{"compound": "ScP on AlGaN2(000-1)", "method": "DFT (r2SCAN)", "interface energy [J/m²]": 0.73}
{"compound": "interface between YPt3 and GaN(0001)", "method": "DFT (r2SCAN)", "interface energy [J/m²]": 1.13}
{"compound": "interface between Nb3Au2 and GaN(10-10)", "method": "DFT (r2SCAN)", "interface energy [J/m²]": 1.26}
{"compound": "interface between RuB2 and GaN(000-1)", "method": "DFT (r2SCAN)", "interface energy [J/m²]": 2.11}